Compound  Symmetry  Theory  Result
tetragonal MgAg3Au4  I4/mmm, #139  r²SCAN  Ag 4d orbital occupancy per atom 9.9; occupied Ag 4d band centre relative to EF -4.77 eV; Au 5d orbital occupancy per atom 9.8; occupied Au 5d band centre relative to EF -4.56 eV
SrCaPd2  P4/mmm  r²SCAN  ε2 at 3 eV excluding the intraband (Drude) term 5.9; ε2 at 5 eV excluding the intraband (Drude) term 3.9
orthorhombic MgGe2Se3  Immm, #71  r²SCAN  magnitude of CQ(Ge) 12.2 MHz; highest nuclear quadrupole resonance frequency of germanium 2.03 MHz
trigonal RaCoIO6  P312, #149  r²SCAN  average Bader volume of Ra 30.1 Å3; average Bader volume of Co 7.3 Å3; average Bader volume of I 8.8 Å3; average Bader volume of O 14.4 Å3
hexagonal ZnTi3N2  P63/mmc, #194  r²SCAN  CIE 1976 lightness 79; a* 0.00; b* value -3; C* 3
MgCu4Sn-type LaMgNi4  -  r²SCAN  magnetic moment per atom 0.1 Bohr magnetons per atom
monoclinic La4PtN2Te2  C2/m, #12  r²SCAN+rVV10  VB1–VB2 splitting 0.08 eV
trigonal CrSbPoO6  P-31c, #163  r²SCAN+U  electron effective mass 0.66 m₀
rhombohedral HgZnSe2  R3m, #160  r²SCAN+rVV10  computed Eg^dir (with SOC) 0.12 eV
SrPt5Al2  Immm  r²SCAN  main component Vzz of the EFG tensor at Sr 2.83 ×10²¹ V/m²; asymmetry parameter of the electric field gradient at Sr 0.42; magnitude of CQ(Sr) 20.9 MHz; highest nuclear quadrupole resonance frequency of strontium 3.43 MHz; main component Vzz of the EFG tensor at Al -1.99 ×10²¹ V/m²; asymmetry parameter of the electric field gradient at Al 0.92
rhombohedral InSnTe  R-3m, #166  r²SCAN+rVV10  slope of Eg versus pressure 31.4 meV/GPa; computed dE_g/d ln V -0.82 eV; computed volume deformation potential of the minimum direct band gap -0.82 eV; bulk modulus of elasticity 26.1 GPa
hexagonal BaRu2Al9  P6/mmm, #191  r²SCAN  R(450 nm) 53 %; R(550 nm) 51 %; R(633 nm) 48 %; R(650 nm) 47 %